When an O atom (neighbours Ga at 1.85 Å (which has 4 O), Zn at 1.94 Å (4 O), In at 2.15 Å (4 O); 2.47 Å from the defect) at an O vacancy (charge +2; the missing O was bonded to 1 In, 1 Ga and 1 Zn; nearest metals In at 2.3 Å, Zn at 2.4 Å, Ga at 2.8 Å, In at 3.1 Å and Ga at 3.4 Å) in a-InGaZnO4 at a low density of 5.24 g/cm³ (1 eV smearing, energy calibration from the experimental ZnO peak position) is calculated with r2SCAN with half a core hole (remark: such values missed their lab check; a learned potential made the glass), the rising-edge energy at 0.25 Mb in the O K-edge absorption spectrum is 531.44 eV, the E_centroid (O K-edge XAS, 528–548 eV) is 538.56 eV, the E_peak (O K-edge XAS, peak 1 of 3) is 533.2 eV, the absorption peak position E_peak at the O K edge (peak 2 of 3) is 537.7 eV and the energy of the 3rd of 3 peaks in the O K-edge XAS spectrum is 544.7 eV.